DFT results

Ba3Se7Th (Imm2) | r2SCAN+rVV10 and r2SCAN | elastic stiffness constant C11: 80.9 GPa | elastic stiffness constant C12: 18.7 GPa | elastic stiffness constant C13: 36.8 GPa | elastic stiffness constant C22: 84.4 GPa | elastic stiffness constant C23: 23.4 GPa | elastic stiffness constant C33: 73.0 GPa
AuAsS (Pca21) | r2SCAN+rVV10 and r2SCAN | elastic stiffness constant C44: 44.0 GPa | elastic stiffness constant C55: 8.4 GPa | elastic stiffness constant C66: 5.1 GPa
AlCdSbTe (R3m) | r2SCAN+rVV10 and r2SCAN | elastic stiffness constant C11: 81.8 GPa | elastic stiffness constant C12: 33.2 GPa | elastic stiffness constant C13: 30.4 GPa | elastic stiffness constant C33: 94.6 GPa | elastic stiffness constant C44: 18.9 GPa | elastic stiffness constant C14: -6.8 GPa
K5La4Si4O16F (I-4) | r2SCAN | elastic stiffness constant C16: -10.4 GPa
BaBeFO4P (Cc) | r2SCAN | elastic stiffness constant C46: -3.1 GPa
Cd2MgS3 (Imm2) | r2SCAN | elastic stiffness constant C11: 91.2 GPa | elastic stiffness constant C12: 36.5 GPa | elastic stiffness constant C13: 53.8 GPa | elastic stiffness constant C22: 91.1 GPa | elastic stiffness constant C23: 53.3 GPa | elastic stiffness constant C33: 72.8 GPa
Na2MgSiO4 (Pc) | r2SCAN | elastic stiffness constant C11: 126 GPa | elastic stiffness constant C12: 35.6 GPa | elastic stiffness constant C13: 62.6 GPa | elastic stiffness constant C22: 126 GPa | elastic stiffness constant C23: 76.5 GPa | elastic stiffness constant C33: 127 GPa
KCoPO4·H2O (Pc) | r2SCAN+U and HSE06 | elastic stiffness constant C11: 102 GPa | elastic stiffness constant C12: 32.9 GPa | elastic stiffness constant C13: 30.2 GPa | elastic stiffness constant C22: 77.0 GPa | elastic stiffness constant C23: 25.4 GPa | elastic stiffness constant C33: 133 GPa
MgZnTe2 (P3m1) | r2SCAN+rVV10 and r2SCAN | elastic stiffness constant C11: 67.5 GPa | elastic stiffness constant C12: 33.6 GPa | elastic stiffness constant C13: 27.7 GPa | elastic stiffness constant C33: 83.4 GPa | elastic stiffness constant C44: 13.3 GPa | elastic stiffness constant C14: 0.5 GPa
BiO4Ta (Pnc2) | r2SCAN | elastic stiffness constant C11: 184 GPa | elastic stiffness constant C12: 118 GPa | elastic stiffness constant C13: 47.3 GPa | elastic stiffness constant C22: 205 GPa | elastic stiffness constant C23: 91.2 GPa | elastic stiffness constant C33: 143 GPa
BeSe2Zn (Cm) | r2SCAN | elastic stiffness constant C11: 130 GPa | elastic stiffness constant C12: 37.3 GPa | elastic stiffness constant C13: 48.4 GPa | elastic stiffness constant C22: 125 GPa | elastic stiffness constant C23: 46.5 GPa | elastic stiffness constant C33: 124 GPa
Ag2MgSe4Sn (I-42m) | r2SCAN+rVV10 and r2SCAN | elastic stiffness constant C11: 59.5 GPa | elastic stiffness constant C12: 48.4 GPa | elastic stiffness constant C13: 47.1 GPa | elastic stiffness constant C33: 66.1 GPa | elastic stiffness constant C44: 15.1 GPa | elastic stiffness constant C66: 19.8 GPa